Relaxed structures from a DFT study of these cases:
- an O vacancy with added 2 H near the interface of amorphous HfO2 on amorphous SiO2
- an O vacancy near the interface of amorphous HfO2 on amorphous SiO2

They can include metastable forms and reference structures, such as a clean host or a free molecule. Learned potentials proposed many of the starting structures, and made any amorphous part.

A periodic cell (H2Hf40O149Si35, charge +4), relaxed in r2SCAN:
226
Lattice="11 0 0 0 11 0 0 0 24.3671" pbc="T T T"
O 5.166 10.264 0.002
Si 7.87 2.359 0.151
O 6.98 3.775 0.234
Hf 3.167 10.724 0.197
O 0.602 8.643 0.352
O 1.127 3.207 0.542
Hf 4.287 7.615 0.828
O 6.894 1.249 0.898
O 9.222 2.784 0.986
Hf 10.62 4.651 0.954
O 8.799 5.79 1.03
O 1.466 0.215 1.235
O 6.203 8.056 1.21
Hf 10.675 10.255 1.157
O 8.96 8.665 1.315
Hf 7.17 10.031 1.447
O 8.971 0.136 1.899
O 3.856 0.795 1.866
O 3.228 9.182 1.917
Hf 2.127 2.039 2.036
O 0.597 5.896 2.21
O 4.104 3.271 2.382
O 3.426 6.682 2.433
Hf 7.79 4.857 2.501
Hf 5.588 1.875 2.591
O 7.324 2.926 2.927
O 0.158 9.069 2.867
O 5.742 10.722 2.897
O 0.168 1.53 2.978
Hf 9.211 1.864 3.004
O 9.706 4.166 3.02
Hf 1.656 7.646 3.143
O 5.929 5.357 3.281
Hf 9.317 8.221 3.331
O 7.571 9.184 3.285
O 1.572 3.505 3.407
Hf 3.934 4.983 3.477
Hf 3.647 10.4 3.503
O 8.207 6.474 3.77
O 2.52 0.984 3.959
Hf 0.285 4.983 4.168
O 8.177 0.585 4.34
O 10.918 7.11 4.394
O 2.149 5.912 4.514
O 2.743 8.675 4.514
O 5.402 1.594 4.581
Hf 6.644 10.15 4.789
Hf 1.067 2.003 4.939
O 9.895 2.392 5.108
Hf 6.65 6.21 5.144
O 3.809 3.779 5.174
O 4.633 10.141 5.246
O 4.558 6.215 5.348
O 6.173 8.191 5.348
O 9.192 8.921 5.295
O 7.23 4.349 5.585
O 0.196 0.222 5.672
O 9.99 5.272 5.715
O 1.149 3.813 5.908
Hf 4.232 8.232 6.003
Hf 9.151 0.436 6.078
Hf 4.457 2.145 6.206
Hf 9.943 7.324 6.219
Hf 8.87 3.711 6.325
Hf 2.75 5.124 6.369
O 2.405 1.52 6.649
O 7.278 10.72 6.667
O 8.063 6.683 6.853
O 0.397 8.406 7.087
O 8.438 1.92 7.226
Hf 0.839 10.42 7.331
O 3.295 6.872 7.404
O 5.907 2.81 7.54
O 4.843 0.549 7.598
O 1.037 5.835 7.577
O 2.668 9.545 7.595
O 3.514 3.754 7.766
O 5.094 8.617 7.855
O 9.801 10.517 7.876
Hf 6.801 0.987 8.206
O 9.3 4.42 8.213
O 5.885 5.697 8.226
Hf 1.785 7.711 8.44
Hf 2.219 2.277 8.562
O 0.71 0.891 8.732
Hf 7.895 5.98 8.748
Hf 4.203 10.141 8.893
Hf 5.27 3.964 9.138
Hf 0.009 5.061 9.057
O 9.77 6.807 9.166
Hf 5.076 7.226 9.355
O 3.172 0.854 9.541
O 6.254 10.334 9.485
O 0.921 3.384 9.575
O 8.329 1.114 9.699
O 7.102 7.552 9.74
O 0.506 9.275 9.651
Hf 10.139 0.08 9.81
O 3.266 8.191 9.832
O 7.27 4.286 9.932
O 5.871 2.115 10.065
O 1.115 6.588 10.051
O 3.551 3.234 10.241
O 4.206 5.676 10.321
H 2.981 3.903 10.773
Hf 10.519 7.846 10.76
O 9.2 9.472 10.839
Hf 8.3 2.743 10.872
Hf 7.182 9.316 10.936
Hf 4.283 1.506 11.092
O 9.927 4.234 11.133
O 10.295 1.67 11.184
O 4.162 10.478 11.223
O 5.326 8.24 11.303
H 9.589 5.088 11.528
O 1.963 4.619 11.627
Hf 2.712 6.406 11.611
O 9.073 6.63 11.725
Hf 0.723 3.05 11.854
Si 4.41 9.225 12.201
O 6.889 10.895 12.15
O 2.55 1.93 12.324
O 0.729 7.247 12.382
O 7.304 2.404 12.525
O 2.991 8.631 12.743
O 7.374 8.126 12.981
Si 6.607 1.091 13.193
O 4.857 1.342 13.178
Si 8.506 6.938 13.199
O 3.611 6.183 13.343
O 5.244 9.515 13.568
Si 3.185 1.322 13.71
O 0.487 3.398 13.707
O 2.52 10.866 13.845
O 7.889 5.671 13.977
Si 0.276 7.302 13.97
O 9.7 7.64 14.035
Si 2.452 9.284 14.194
Si 6.356 8.539 14.253
O 1.034 8.619 14.524
O 7.112 0.847 14.68
O 0.559 5.88 14.666
Si 4.445 6.075 14.71
O 5.676 7.174 14.724
O 4.985 4.548 14.858
O 2.983 2.188 15.011
Si 0.149 4.327 14.996
O 9.564 4.101 15.153
O 7.311 9.329 15.274
Si 8.245 4.963 15.423
O 3.386 9.026 15.451
Si 7.754 10.827 15.777
O 9.327 0.119 16.019
O 7.14 3.966 16.038
O 3.624 6.371 16.076
Si 5.546 3.85 16.231
O 5.102 2.3 16.419
O 0.862 3.897 16.357
Si 3.556 1.842 16.525
O 8.563 6.141 16.48
O 3.32 0.284 16.74
Si 3.575 9.715 16.904
O 0.442 1.324 16.972
O 7.144 0.066 17.235
O 5.1 9.541 17.296
Si 10.015 0.666 17.411
Si 1.078 2.744 17.482
O 4.876 4.588 17.512
O 2.683 2.62 17.617
Si 4.253 6.086 17.553
O 5.545 7.008 17.836
Si 8.998 5.927 18.03
O 2.631 9.018 17.981
O 9.197 1.836 18.197
Si 6.271 10.132 18.202
O 9.208 4.373 18.317
O 10.304 6.816 18.332
O 10.139 10.473 18.5
O 3.124 6.455 18.644
O 7.069 8.861 18.796
O 0.396 3.11 18.899
O 7.839 6.373 19.028
Si 6.578 7.334 19.027
Si 9.775 3.083 19.068
Si 2.653 7.928 19.177
O 5.795 0.08 19.412
Si 10.677 7.378 19.801
O 1.185 7.894 19.759
Si 9.715 10.224 20.053
O 9.755 8.626 20.275
O 3.669 8.426 20.352
O 8.253 10.815 20.426
O 5.913 7.067 20.463
Si 6.789 0.471 20.623
O 9.372 2.982 20.635
O 6.917 2.072 20.742
O 10.512 6.168 20.886
O 10.778 10.975 21.032
Si 4.627 7.525 21.299
Si 8.06 2.863 21.565
O 3.781 6.245 21.79
O 7.566 4.325 22.041
O 6.077 10.909 21.963
Si 0.311 0.33 22.502
O 0.884 1.86 22.536
Si 10.68 6.521 22.458
O 1.026 7.477 22.453
O 5.251 8.414 22.527
O 2.473 4.072 22.776
O 5.053 4.17 22.838
O 1.61 10.274 22.844
Si 3.726 5.103 22.942
O 9.392 7.348 22.95
O 8.261 2.045 22.982
Si 5.995 9.756 23.048
Si 6.531 4.65 23.241
Si 1.491 8.665 23.398
Si 1.872 2.745 23.466
O 10.863 5.285 23.497
O 6.593 6.186 23.646
O 10.306 0.018 23.707
O 7.438 9.42 23.723
O 3.056 8.644 23.846
O 2.987 1.73 24.08
O 3.762 5.905 24.342
Hf 8.014 7.43 24.279

A periodic cell (H2Hf40O149Si35, charge +2), relaxed in r2SCAN:
226
Lattice="11 0 0 0 11 0 0 0 24.3671" pbc="T T T"
O 7.034 3.687 0.081
Hf 8.036 7.361 0.11
Si 7.99 2.368 0.174
Hf 3.283 10.756 0.226
O 0.777 8.687 0.505
O 1.185 3.269 0.573
O 7.024 1.253 0.936
Hf 4.335 7.608 0.886
O 9.31 2.801 1.066
Hf 10.61 4.636 1.133
O 6.25 8.019 1.226
O 1.588 0.257 1.291
Hf 10.793 10.317 1.292
O 9.041 8.712 1.39
O 8.724 5.826 1.455
Hf 7.263 10.081 1.468
O 3.969 0.881 1.869
O 3.391 9.262 1.888
O 9.045 0.144 1.978
Hf 2.219 2.104 2.062
O 0.652 5.893 2.297
O 4.194 3.373 2.494
O 3.46 6.701 2.473
Hf 5.67 1.95 2.656
O 5.831 10.788 2.915
O 0.205 1.516 2.993
O 7.389 3.014 2.97
O 0.215 9.114 2.975
Hf 9.258 1.893 3.081
Hf 7.912 4.971 3.148
O 9.829 4.141 3.228
Hf 1.662 7.642 3.209
O 7.565 9.157 3.305
O 1.609 3.528 3.416
Hf 9.349 8.284 3.407
Hf 3.719 10.461 3.494
Hf 4.005 5.064 3.637
O 5.986 5.489 3.62
O 2.566 1.026 3.939
Hf 0.4 5.004 4.33
O 8.345 6.657 4.296
O 8.201 0.607 4.366
O 10.934 7.111 4.435
O 2.765 8.765 4.489
O 5.411 1.694 4.614
O 2.21 5.996 4.601
Hf 6.679 10.129 4.83
Hf 1.127 2.006 4.972
O 9.993 2.351 5.201
O 4.688 10.206 5.222
O 3.915 3.9 5.327
O 9.302 9.098 5.32
O 6.165 8.201 5.438
O 7.645 4.418 5.465
Hf 6.571 6.239 5.626
O 4.505 6.311 5.571
O 0.3 0.198 5.741
O 1.3 3.884 5.838
Hf 9.213 0.353 6.068
O 10.197 5.302 6.068
Hf 4.15 8.387 6.108
Hf 9.874 7.328 6.227
Hf 4.498 2.204 6.291
O 2.467 1.631 6.612
Hf 9.084 3.63 6.564
Hf 2.79 5.192 6.556
O 7.323 10.653 6.694
O 8.074 6.785 7.043
O 8.408 1.834 7.186
O 0.488 8.103 7.162
Hf 0.857 10.143 7.291
O 2.787 9.759 7.383
O 4.926 0.576 7.533
O 3.191 7.054 7.461
O 5.944 2.897 7.578
O 9.804 10.31 7.809
O 3.45 3.733 7.942
O 5.108 8.791 7.891
O 0.059 3.076 8.048
O 1.285 5.545 8.035
O 5.843 5.785 8.092
Hf 6.792 0.966 8.212
Hf 1.905 2.289 8.438
O 8.796 4.183 8.587
O 0.868 0.529 8.818
Hf 1.702 7.45 8.791
Hf 7.803 6.075 8.928
Hf 4.055 10.364 8.944
Hf 5.153 4.022 9.197
Hf 10.89 4.658 9.237
O 9.807 6.487 9.26
Hf 4.934 7.405 9.302
O 3.385 1.329 9.489
O 0.434 8.967 9.633
O 6.147 10.475 9.61
O 8.554 1.158 9.666
O 3.207 8.512 9.671
Hf 10.084 10.763 9.721
O 6.97 7.638 9.798
O 3.817 5.824 9.906
O 6.088 2.24 10.033
O 6.893 4.685 10.206
O 1.493 3.576 10.277
Hf 8.067 3.014 10.38
O 1.09 6.283 10.512
O 9.062 9.254 10.661
O 9.939 3.602 10.918
Hf 10.423 7.659 10.911
O 4.07 3.669 11.008
Hf 7.05 9.363 11.024
O 3.935 10.614 11.23
O 5.13 8.336 11.279
Hf 4.242 1.692 11.38
Hf 2.695 5.132 11.387
O 10.773 0.7 11.52
Hf 0.485 2.639 11.847
O 9.002 6.622 11.948
O 7.468 10.961 12.132
H 0.071 0.098 12.227
Si 4.19 9.332 12.182
O 2.435 1.854 12.318
O 7.961 2.509 12.481
O 0.344 7.955 12.602
O 5.525 1.629 12.873
O 0.89 4.245 12.996
O 3.431 5.967 13.013
O 7.255 8.216 12.979
O 2.922 8.787 13.003
Si 7.042 1.176 13.066
H 8.517 3.012 13.121
O 5.271 9.792 13.344
Si 8.394 7.08 13.352
Si 1.635 1.432 13.821
O 1.477 10.8 13.75
Si 0.029 7.607 14.143
Si 6.166 8.713 14.149
O 9.489 4.049 14.248
O 7.694 5.9 14.204
O 9.434 7.861 14.327
Si 2.163 9.446 14.3
Si 0.098 4.515 14.42
Si 4.271 6.112 14.39
O 5.309 7.387 14.426
O 7.509 0.963 14.587
O 5.013 4.675 14.592
O 0.278 6.09 14.596
O 2.756 1.801 14.923
O 1.017 8.544 14.989
Si 8.322 4.776 15.193
O 7.074 9.434 15.271
O 3.248 9.723 15.444
O 0.57 3.795 15.763
O 7.137 3.829 15.754
O 3.417 6.358 15.759
Si 7.738 10.868 15.755
Si 5.513 3.926 15.953
O 4.896 2.449 16.189
O 9.307 10.908 16.179
Si 3.364 1.967 16.411
O 9.15 5.405 16.41
O 0.359 1.404 16.866
Si 3.387 10.043 17.022
O 6.997 0.287 17.113
Si 0.872 2.947 17.11
O 3.142 0.614 17.25
O 2.479 3.042 17.243
O 4.966 4.802 17.21
Si 4.118 6.195 17.229
Si 10.04 0.637 17.449
O 4.912 9.834 17.384
O 5.235 7.323 17.521
O 2.481 9.068 17.919
Si 8.923 5.713 17.986
O 7.568 6.51 18.136
Si 6.199 10.345 18.144
O 9.174 1.808 18.193
O 2.995 6.447 18.364
O 0.158 3.474 18.465
O 10.168 6.579 18.504
Si 6.417 7.483 18.612
O 6.995 8.995 18.557
O 10.352 10.543 18.597
O 8.712 4.333 18.783
Si 2.594 7.889 19.034
Si 9.684 3.088 19.061
O 5.896 0.204 19.462
O 1.173 7.726 19.719
Si 10.655 7.26 19.882
O 5.93 7.076 20.105
Si 9.842 10.195 20.105
O 3.67 8.352 20.169
O 9.802 8.589 20.255
O 8.363 10.771 20.389
Si 6.944 0.49 20.651
O 9.637 2.818 20.668
O 7.144 2.078 20.777
O 10.494 6.164 21.073
Si 4.724 7.526 21.094
O 10.865 10.896 21.155
Si 8.31 2.821 21.612
O 3.915 6.262 21.695
O 7.787 4.298 21.994
O 6.276 10.948 22.01
O 5.388 8.464 22.263
Si 0.402 0.334 22.604
O 0.966 1.872 22.592
Si 10.678 6.574 22.634
O 1.049 7.499 22.573
O 5.184 4.212 22.683
O 2.575 4.111 22.787
Si 3.861 5.135 22.874
O 1.71 10.289 22.935
O 8.504 2.02 23.031
Si 6.105 9.717 23.006
Si 6.677 4.616 23.143
O 9.435 7.442 23.133
Si 1.945 2.802 23.509
Si 1.591 8.674 23.501
O 6.774 6.152 23.554
O 10.799 5.337 23.686
O 10.414 0.02 23.816
O 3.179 8.63 23.842
O 7.491 9.345 23.775
O 3.062 1.792 24.123
O 3.921 5.93 24.277
O 5.243 10.247 24.3

A periodic cell (H2Hf40O149Si35, charge +2), relaxed in r2SCAN:
226
Lattice="11 0 0 0 11 0 0 0 24.3671" pbc="T T T"
O 6.991 3.68 0.076
Hf 8.039 7.351 0.124
Si 7.965 2.375 0.182
Hf 3.272 10.772 0.197
O 1.173 3.261 0.546
O 0.752 8.699 0.48
O 7.012 1.257 0.948
Hf 4.341 7.64 0.855
O 9.298 2.815 1.046
Hf 10.618 4.644 1.138
O 6.262 8.021 1.232
O 1.59 0.272 1.258
Hf 10.793 10.335 1.277
O 9.045 8.716 1.395
O 8.734 5.824 1.452
Hf 7.273 10.085 1.477
O 3.977 0.902 1.831
O 3.371 9.271 1.871
O 9.05 0.161 1.968
Hf 2.225 2.119 2.035
O 0.673 5.915 2.279
O 3.493 6.73 2.446
O 4.221 3.403 2.469
Hf 5.683 1.972 2.629
O 5.837 10.803 2.9
O 0.221 1.54 2.96
O 7.404 3.037 2.958
O 0.24 9.144 2.954
Hf 9.277 1.914 3.075
O 9.857 4.157 3.219
Hf 7.936 4.989 3.169
Hf 1.696 7.673 3.179
O 7.593 9.196 3.323
O 1.626 3.547 3.386
Hf 9.381 8.321 3.416
Hf 3.737 10.48 3.468
Hf 4.052 5.098 3.611
O 6.024 5.535 3.614
O 2.589 1.05 3.9
Hf 0.438 5.036 4.311
O 8.386 6.695 4.297
O 8.236 0.639 4.367
O 10.98 7.144 4.422
O 2.788 8.79 4.47
O 5.455 1.711 4.593
O 2.253 6.022 4.568
Hf 6.701 10.187 4.832
Hf 1.166 2.045 4.945
O 10.036 2.388 5.19
O 4.708 10.24 5.197
O 3.961 3.938 5.292
O 9.37 9.13 5.329
O 7.686 4.459 5.447
O 6.21 8.249 5.442
O 4.55 6.349 5.563
Hf 6.616 6.295 5.637
O 0.348 0.232 5.674
O 1.346 3.919 5.815
O 10.244 5.331 6.049
Hf 9.268 0.385 6.074
Hf 4.178 8.428 6.089
Hf 9.93 7.355 6.224
Hf 4.553 2.25 6.264
Hf 9.126 3.67 6.549
Hf 2.835 5.237 6.529
O 2.529 1.68 6.566
O 7.381 10.677 6.696
O 8.139 6.818 7.052
O 8.458 1.875 7.174
O 0.533 8.129 7.172
Hf 0.907 10.173 7.217
O 2.851 9.796 7.311
O 3.229 7.103 7.441
O 4.983 0.63 7.502
O 6.023 2.939 7.543
O 9.913 10.409 7.809
O 3.522 3.785 7.9
O 5.153 8.859 7.863
O 0.118 3.088 8.049
O 1.338 5.576 8.005
O 5.92 5.859 8.069
Hf 6.86 0.997 8.202
Hf 1.961 2.32 8.397
O 8.882 4.234 8.57
O 1.049 0.508 8.742
Hf 1.747 7.483 8.788
Hf 4.061 10.437 8.892
Hf 7.879 6.131 8.953
Hf 5.263 4.094 9.104
Hf 10.955 4.692 9.225
O 9.879 6.539 9.265
Hf 4.987 7.508 9.286
O 3.472 1.423 9.454
O 3.245 8.596 9.637
O 6.158 10.531 9.596
O 8.586 1.181 9.653
O 0.496 8.978 9.685
O 3.859 5.924 9.842
O 7.006 7.697 9.796
Hf 10.244 10.824 9.79
O 6.166 2.277 10.011
O 6.99 4.7 10.169
O 1.564 3.614 10.269
Hf 8.203 3.032 10.374
O 1.15 6.285 10.474
O 9.139 9.313 10.699
O 10.043 3.679 10.918
O 4.224 3.767 10.892
Hf 10.47 7.68 10.93
Hf 7.12 9.433 10.984
O 3.936 10.749 11.227
O 10.914 0.893 11.305
Hf 4.455 1.791 11.255
Hf 2.787 5.161 11.275
O 5.14 8.463 11.269
Hf 0.584 2.615 11.831
O 8.946 6.667 11.869
O 7.439 0.018 12.125
Si 4.182 9.458 12.164
O 2.66 2.252 12.33
O 8.047 2.532 12.491
O 0.415 7.662 12.641
O 5.577 1.746 12.886
O 7.251 8.287 12.933
O 3.318 6.019 12.981
O 2.873 8.936 12.96
Si 7.08 1.24 13.073
H 8.524 3.075 13.169
H 2.858 2.278 13.286
O 0.68 3.997 13.271
Si 8.358 7.108 13.286
O 5.229 9.875 13.371
O 1.155 10.596 14.038
O 7.595 5.936 14.103
Si 6.128 8.741 14.082
Si 0.02 7.434 14.178
Si 0.965 1.155 14.334
Si 4.195 6.174 14.334
O 5.259 7.415 14.29
O 9.438 7.829 14.266
O 9.276 4.019 14.422
Si 2.115 9.326 14.351
O 4.882 4.71 14.514
O 7.52 0.964 14.595
Si 10.883 4.398 14.607
O 0.117 5.958 14.787
O 2.424 1.651 14.951
O 1.1 8.274 15.019
Si 8.108 4.872 15.216
O 7.024 9.399 15.248
O 3.217 9.651 15.476
O 6.956 3.874 15.739
Si 7.651 10.834 15.74
O 3.457 6.472 15.761
O 4.73 2.414 15.923
Si 5.337 3.912 15.856
O 0.283 3.694 15.991
O 9.204 10.799 16.224
Si 3.269 1.885 16.337
O 8.779 5.657 16.44
O 0.321 1.236 16.822
O 6.802 0.241 17.043
Si 3.36 9.97 17.052
O 3.26 0.561 17.229
Si 0.813 2.793 17.209
O 2.412 2.935 17.218
O 4.74 4.674 17.157
Si 4.203 6.213 17.198
O 5.575 7.054 17.386
Si 9.989 0.482 17.471
O 4.829 9.573 17.519
O 2.347 9.14 17.98
Si 8.913 5.663 18.05
Si 6.157 10.227 18.118
O 9.15 1.645 18.234
O 3.194 6.624 18.38
O 7.083 8.937 18.438
O 10.27 6.411 18.478
O 8.793 4.159 18.588
O 10.351 10.401 18.601
O 0.218 3.163 18.652
O 7.725 6.437 18.748
Si 6.502 7.434 18.662
Si 9.668 2.929 19.096
Si 2.577 7.963 19.083
O 5.886 0.063 19.456
O 1.178 7.602 19.717
Si 10.663 7.145 19.868
O 5.761 7.233 20.073
Si 9.826 10.084 20.117
O 9.803 8.477 20.234
O 3.535 8.487 20.295
O 8.344 10.661 20.396
Si 6.926 0.394 20.64
O 7.103 1.988 20.742
O 9.557 2.768 20.699
O 10.487 6.087 21.087
Si 4.614 7.602 21.136
O 10.836 10.835 21.143
Si 8.217 2.767 21.617
O 3.843 6.289 21.679
O 7.693 4.25 21.964
O 6.243 10.9 22.006
O 5.351 8.434 22.339
O 1.019 7.512 22.548
Si 0.38 0.328 22.58
O 0.939 1.869 22.55
Si 10.662 6.566 22.631
O 5.13 4.242 22.68
O 2.53 4.127 22.763
Si 3.806 5.162 22.861
O 1.691 10.297 22.909
O 8.43 1.986 23.035
Si 6.096 9.697 23.037
Si 6.629 4.615 23.144
O 9.41 7.43 23.113
Si 1.918 2.801 23.473
Si 1.568 8.685 23.478
O 6.772 6.145 23.56
O 10.8 5.347 23.695
O 10.395 0.034 23.798
O 3.154 8.65 23.822
O 7.495 9.344 23.781
O 3.052 1.795 24.066
O 3.881 5.963 24.258
O 5.239 10.231 24.328

A periodic cell (H2Hf40O149Si35, charge +2), relaxed in r2SCAN:
226
Lattice="11 0 0 0 11 0 0 0 24.3671" pbc="T T T"
O 6.94 3.696 0.08
Hf 7.986 7.37 0.115
Si 7.927 2.398 0.155
Hf 3.221 10.789 0.181
O 0.68 8.711 0.455
O 1.122 3.275 0.556
Hf 4.301 7.664 0.847
O 6.985 1.27 0.928
O 9.261 2.834 1.02
Hf 10.581 4.673 1.119
O 6.219 8.059 1.237
O 1.551 0.281 1.255
Hf 10.752 10.348 1.262
O 8.702 5.85 1.441
O 9.002 8.736 1.382
Hf 7.242 10.103 1.467
O 3.948 0.913 1.815
O 3.318 9.278 1.87
O 9.022 0.183 1.971
Hf 2.198 2.131 2.023
O 0.661 5.929 2.262
O 4.215 3.417 2.466
O 3.484 6.754 2.459
Hf 5.666 1.987 2.613
O 0.209 1.58 2.948
O 7.385 3.052 2.948
O 0.215 9.157 2.937
O 5.811 10.816 2.889
Hf 9.261 1.939 3.059
O 9.84 4.176 3.197
Hf 7.91 5.01 3.156
Hf 1.679 7.694 3.169
O 7.579 9.228 3.324
O 1.633 3.565 3.386
Hf 9.359 8.337 3.405
Hf 3.717 10.494 3.453
Hf 4.046 5.116 3.608
O 6.01 5.56 3.596
O 2.578 1.064 3.891
Hf 0.435 5.048 4.29
O 8.379 6.71 4.295
O 8.224 0.669 4.371
O 10.978 7.159 4.401
O 2.756 8.812 4.476
O 5.463 1.706 4.588
O 2.248 6.032 4.578
Hf 6.684 10.214 4.828
Hf 1.159 2.073 4.931
O 10.027 2.412 5.18
O 4.688 10.247 5.186
O 3.962 3.928 5.292
O 9.371 9.142 5.32
O 7.642 4.472 5.417
O 6.203 8.262 5.423
O 4.548 6.346 5.546
O 0.327 0.256 5.611
Hf 6.62 6.311 5.661
O 1.338 3.921 5.819
O 10.231 5.333 5.993
Hf 9.262 0.415 6.067
Hf 4.173 8.423 6.063
Hf 9.931 7.365 6.202
Hf 4.569 2.244 6.26
Hf 9.081 3.705 6.509
Hf 2.846 5.223 6.525
O 2.529 1.65 6.566
O 7.39 10.695 6.694
O 8.168 6.836 7.054
O 0.528 8.172 7.15
Hf 0.935 10.202 7.127
O 8.49 1.892 7.205
O 2.851 9.726 7.317
O 4.989 0.633 7.512
O 6.04 2.93 7.542
O 3.309 7.066 7.477
O 5.179 8.886 7.808
O 9.958 10.42 7.804
O 3.526 3.766 7.92
O 1.331 5.62 7.951
O 5.998 5.829 8.019
Hf 6.883 0.996 8.216
O 0.21 3.049 8.154
Hf 2.02 2.267 8.41
O 9.008 4.347 8.455
O 1.114 0.437 8.703
Hf 1.762 7.545 8.728
Hf 4.086 10.411 8.891
Hf 7.945 6.106 8.964
Hf 5.303 4.071 9.128
Hf 0 4.708 9.196
Hf 5.055 7.498 9.196
O 9.961 6.604 9.259
O 3.488 1.378 9.49
O 3.297 8.557 9.629
O 6.175 10.517 9.592
O 8.6 1.117 9.695
O 7.054 7.723 9.694
O 4.075 5.845 9.836
O 0.535 8.971 9.769
Hf 10.305 10.802 9.767
O 6.151 2.233 10.021
O 7.046 4.636 10.127
O 1.561 3.705 10.433
O 1.278 6.347 10.396
Hf 8.164 2.918 10.565
O 9.226 9.305 10.765
O 4.203 3.687 10.939
O 9.988 3.809 10.931
Hf 10.516 7.608 10.935
Hf 7.173 9.398 10.964
O 0.067 1.047 11.155
Hf 2.896 5.216 11.226
O 5.201 8.413 11.194
O 3.96 10.692 11.23
Hf 4.511 1.714 11.274
O 8.843 6.638 11.666
Hf 0.426 2.756 11.866
Si 4.197 9.344 12.091
O 7.357 10.879 12.217
O 8.064 2.396 12.428
O 2.69 2.209 12.54
O 0.384 6.918 12.686
O 2.842 8.738 12.765
O 5.59 1.69 12.911
O 7.181 8.152 12.882
H 0.581 5.328 13.023
O 3.406 5.882 13.027
Si 7.128 1.219 13.081
H 3.142 2.826 13.149
Si 8.291 6.96 13.132
O 0.66 4.391 13.415
O 5.134 9.698 13.399
O 1.937 10.896 13.829
Si 1.577 1.454 13.92
O 7.671 5.711 13.945
O 9.383 7.718 14.076
Si 6.128 8.631 14.087
Si 2.209 9.351 14.147
Si 10.962 7.393 14.177
Si 4.258 6.032 14.406
O 5.349 7.252 14.388
O 7.514 0.928 14.618
O 4.9 4.546 14.61
O 0.801 8.693 14.563
O 9.488 4.087 14.844
O 2.558 2.131 15.026
Si 0.017 4.579 14.992
O 0.208 6.165 15.201
O 7.065 9.343 15.192
Si 8.135 4.881 15.273
O 3.208 9.171 15.391
Si 7.691 10.777 15.723
O 7.027 3.853 15.826
O 3.467 6.324 15.807
Si 5.416 3.812 15.977
O 4.881 2.296 16.156
O 0.692 3.81 16.193
O 9.248 10.789 16.201
Si 3.354 1.847 16.414
O 8.534 5.934 16.434
O 3.151 0.33 16.826
O 0.331 1.276 16.899
Si 3.361 9.755 16.89
O 6.871 0.124 17.062
O 4.776 4.593 17.249
Si 4.179 6.105 17.271
Si 0.953 2.723 17.378
O 4.844 9.528 17.414
Si 9.993 0.509 17.459
O 5.511 6.994 17.503
O 2.554 2.679 17.55
O 2.367 9.011 17.907
Si 8.847 5.755 18.016
Si 6.141 10.149 18.106
O 9.13 1.659 18.227
O 8.91 4.191 18.342
O 3.126 6.503 18.424
O 10.183 6.547 18.434
O 7.019 8.853 18.531
O 10.307 10.409 18.596
O 0.252 3.133 18.765
Si 6.451 7.351 18.773
O 7.663 6.336 18.897
Si 9.657 2.965 19.044
Si 2.546 7.892 19.069
O 5.82 0.031 19.411
O 1.132 7.621 19.712
Si 10.604 7.2 19.855
Si 9.768 10.128 20.106
O 5.72 7.15 20.185
O 3.513 8.456 20.259
O 9.764 8.525 20.273
O 8.281 10.698 20.371
Si 6.845 0.399 20.601
O 9.417 2.885 20.637
O 6.992 1.995 20.723
O 10.426 6.112 21.052
O 10.763 10.898 21.134
Si 4.542 7.59 21.176
Si 8.101 2.808 21.575
O 3.728 6.309 21.723
O 7.561 4.28 21.948
O 6.17 10.886 21.969
O 5.267 8.437 22.377
O 0.954 7.536 22.527
Si 0.313 0.356 22.574
O 0.871 1.895 22.553
Si 10.604 6.577 22.601
O 5.035 4.258 22.726
O 2.442 4.148 22.772
Si 3.712 5.179 22.896
O 1.625 10.319 22.895
O 8.364 2.032 22.993
Si 6.038 9.71 23.03
O 9.341 7.421 23.094
Si 6.539 4.636 23.163
Si 1.849 2.817 23.477
Si 1.504 8.705 23.46
O 6.684 6.162 23.596
O 10.758 5.362 23.669
O 10.334 0.061 23.796
O 3.087 8.675 23.822
O 7.443 9.361 23.767
O 2.991 1.815 24.065
O 3.788 5.979 24.293
O 5.188 10.255 24.32
